{"compound": "AlAg₂SrGe", "space_group": "Imm2", "method": "r2SCAN+SOC", "average DOS within approximately ±0.2 eV of the Fermi level [states/eV per atom]": 0.377}
{"compound": "Ga₂Ni₃Mn", "space_group": "P3̄m1", "system": "+1.5% biaxial strain in the (0001) plane", "method": "r2SCAN+rVV10", "average DOS within approximately ±0.2 eV of the Fermi level [states/eV per atom]": 0.592, "spin polarization near the Fermi level [%]": -30.70, "maximum atom-resolved spin moment [Bohr magnetons]": 3.810, "strain energy [meV atom⁻¹]": 6.080, "half-trace of the in-plane stress tensor (compression negative) [GPa]": 5.232}
{"compound": "L21 AlRu₂Nb", "system": "+1.6% uniaxial strain along [001], other dimensions held", "method": "rMS-RPBEl", "average DOS within approximately ±0.2 eV of the Fermi level [states/eV per atom]": 0.050, "strain energy [meV atom⁻¹]": 4.527, "stress along the uniaxial loading direction (positive for tension) [GPa]": 6.552}
{"compound": "NiPtHfSi₂", "space_group": "I4̄m2", "method": "r2SCAN+rVV10", "average DOS within approximately ±0.2 eV of the Fermi level [states/eV per atom]": 0.596}
{"compound": "T′-CuLa₂O₄", "system": "+3% biaxial strain in the (110) plane", "method": "r2SCAN+D4", "average DOS within approximately ±0.2 eV of the Fermi level [states/eV per atom]": 0.108, "strain energy [meV atom⁻¹]": 22.44, "half-trace of the in-plane stress tensor (compression negative) [GPa]": 8.061}
{"compound": "BaCd2Ge2", "space_group": "I4/mmm", "method": "GGA-PBEsol", "average DOS within approximately ±0.2 eV of the Fermi level [states/eV per atom]": 0.377, "unscreened plasma energy averaged over polarisation directions [eV]": 3.556, "unscreened plasma energy in the basal plane [eV]": 3.499, "unscreened plasma frequency along c [eV]": 3.669, "ρ_0λ averaged over transport directions [10⁻¹⁶ Ω m²]": 25.30, "basal-plane ρλ [10⁻¹⁶ Ω m²]": 28.10}
{"compound": "ordered YAs₀.₇₅Sb₀.₂₅", "space_group": "Cmmm", "system": "on the lattice of Sc4As3Sb", "method": "GGA-PBEsol", "average DOS within approximately ±0.2 eV of the Fermi level [states/eV per atom]": 0.135}
{"compound": "PdY", "space_group": "Cmcm", "system": "-2.4% uniaxial strain along [010]", "method": "WC", "average DOS within approximately ±0.2 eV of the Fermi level [states/eV per atom]": 0.662, "average electron speed at the Fermi level [10⁵ m/s]": 4.783}
{"compound": "Sc₂Se", "space_group": "P4/nmm", "system": "on the lattice of Sc2S", "method": "HSE03", "average DOS within approximately ±0.2 eV of the Fermi level [states/eV per atom]": 0.541}
{"compound": "Hf3PdAg2", "space_group": "P4/mmm", "method": "r2SCAN+SOC", "average DOS within approximately ±0.2 eV of the Fermi level [states/eV per atom]": 1.072}
{"compound": "ordered TiCuIn₀.₅Ga₀.₅", "space_group": "P6̄m2", "system": "on the lattice of Ti2Pd2InGa", "method": "rVV10", "average DOS within approximately ±0.2 eV of the Fermi level [states/eV per atom]": 0.889}
{"compound": "CuIn2", "space_group": "P4/nmm", "method": "vdW-DF-C09", "remark": "doubtful", "average DOS within approximately ±0.2 eV of the Fermi level [states/eV per atom]": 0.368}
{"compound": "K2AuBr2Cl2", "space_group": "Cmmm", "system": "-0.5% biaxial strain in the (001) plane", "method": "vdW-DF3-opt1", "average DOS within approximately ±0.2 eV of the Fermi level [states/eV per atom]": 0.405, "strain energy [meV atom⁻¹]": 0.185, "half-trace of the in-plane stress tensor (compression negative) [GPa]": -0.215}
{"compound": "LaPd4Zn", "space_group": "Cmmm", "system": "-1.5% biaxial strain in the (100) plane", "method": "HISS", "average DOS within approximately ±0.2 eV of the Fermi level [states/eV per atom]": 0.254, "strain energy [meV atom⁻¹]": 5.254, "half-trace of the in-plane stress tensor (compression negative) [GPa]": -3.158}
{"compound": "SnAuAg₄", "space_group": "C2", "system": "-3.6% uniaxial strain along [001], other dimensions held", "method": "r²SCAN", "average DOS within approximately ±0.2 eV of the Fermi level [states/eV per atom]": 0.263, "stress along the uniaxial loading direction (positive for tension) [GPa]": -6.071}
{"compound": "AgNi₅", "space_group": "P4/mmm", "system": "on the lattice of Pd5Ag", "method": "r²SCAN", "remark": "doubtful: a control may not isolate what it is meant to, or may not be quite as described", "average DOS within approximately ±0.2 eV of the Fermi level [states/eV per atom]": 0.991, "spin polarization near the Fermi level [%]": -65.59, "maximum atom-resolved spin moment [Bohr magnetons]": 0.864}
{"compound": "In₂CO", "space_group": "P4̄m2", "method": "LDA", "average DOS within approximately ±0.2 eV of the Fermi level [states/eV per atom]": 0.098}
{"compound": "Pt₄VMnHf₂", "space_group": "Cmmm", "system": "on the lattice of Mo2MnVPt4", "method": "r2SCAN+rVV10", "average DOS within approximately ±0.2 eV of the Fermi level [states/eV per atom]": 0.528, "spin polarization near the Fermi level [%]": -19.41, "maximum atom-resolved spin moment [Bohr magnetons]": 3.649}
{"compound": "BaAu2In", "space_group": "R-3m", "method": "MS1", "average DOS within approximately ±0.2 eV of the Fermi level [states/eV per atom]": 0.429, "average electron speed at the Fermi level [10⁵ m/s]": 7.560}
{"compound": "AlPdAgZr", "space_group": "F4̄3m", "method": "MS1", "average DOS within approximately ±0.2 eV of the Fermi level [states/eV per atom]": 0.401, "average electron speed at the Fermi level [10⁵ m/s]": 5.065}
{"compound": "ZnRu₂W", "space_group": "P4/mmm", "method": "WC", "average DOS within approximately ±0.2 eV of the Fermi level [states/eV per atom]": 0.534, "average electron speed at the Fermi level [10⁵ m/s]": 3.803}
{"compound": "PtCaGe", "space_group": "Imm2", "system": "at 4.5 GPa", "method": "HSEsol", "average DOS within approximately ±0.2 eV of the Fermi level [states/eV per atom]": 0.291}
{"compound": "trigonal BaSi₂", "system": "at 6 GPa", "method": "HSE", "average DOS within approximately ±0.2 eV of the Fermi level [states/eV per atom]": 0.233, "average electron speed at the Fermi level [10⁵ m/s]": 6.151}
{"compound": "AlHfTi₆", "space_group": "P6̄m2", "system": "+1% biaxial strain in the (0001) plane, other dimensions held", "method": "r2SCAN+SOC", "average DOS within approximately ±0.2 eV of the Fermi level [states/eV per atom]": 0.833, "strain energy [meV atom⁻¹]": 2.959, "half-trace of the in-plane stress tensor (compression negative) [GPa]": 2.623}
{"compound": "In₂PdBa", "space_group": "Cmcm", "method": "r²SCAN", "average DOS within approximately ±0.2 eV of the Fermi level [states/eV per atom]": 0.664}
{"compound": "ordered Hf₀.₅Ti₀.₅Sn", "space_group": "P4/mmm", "method": "HSE", "average DOS within approximately ±0.2 eV of the Fermi level [states/eV per atom]": 0.361, "average electron speed at the Fermi level [10⁵ m/s]": 5.000}
{"compound": "Mo2AlNi", "space_group": "Cmmm", "method": "HSE", "remark": "doubtful", "average DOS within approximately ±0.2 eV of the Fermi level [states/eV per atom]": 0.332}
{"compound": "CuTi₃", "space_group": "Pm3̄n", "method": "GGA-PBEsol", "average DOS within approximately ±0.2 eV of the Fermi level [states/eV per atom]": 1.243, "G_H [GPa]": 58.68, "Hill-averaged Young's modulus [GPa]": 153.7, "elastic constant C11 [GPa]": 237.9, "elastic constant C12 [GPa]": 83.04, "elastic constant C44 [GPa]": 48.67}
{"compound": "HfZr3Ge2N2", "space_group": "P3m1", "method": "r2SCAN+rVV10", "average DOS within approximately ±0.2 eV of the Fermi level [states/eV per atom]": 0.379}
{"compound": "AgNiTi₂", "space_group": "Fm3̄m", "system": "on the lattice of Sc2NiAg", "method": "GGA-PBEsol", "average DOS within approximately ±0.2 eV of the Fermi level [states/eV per atom]": 1.595, "average electron speed at the Fermi level [10⁵ m/s]": 1.968, "spin polarization near the Fermi level [%]": 30.68, "maximum atom-resolved spin moment [Bohr magnetons]": 0.589}
{"compound": "Zr4GaSi", "space_group": "I422", "method": "HSE", "average DOS within approximately ±0.2 eV of the Fermi level [states/eV per atom]": 0.617}
{"compound": "ordered ZrNb₀.₅Ta₀.₅N₂", "space_group": "Pmm2", "method": "GGA-PBEsol", "average DOS within approximately ±0.2 eV of the Fermi level [states/eV per atom]": 0.414, "G_H [GPa]": 166.3, "Hill-averaged Young's modulus [GPa]": 421.7, "ν_H": 0.268, "longitudinal wave velocity of the polycrystalline aggregate [km/s]": 7.387, "polycrystalline shear wave velocity [km/s]": 4.159}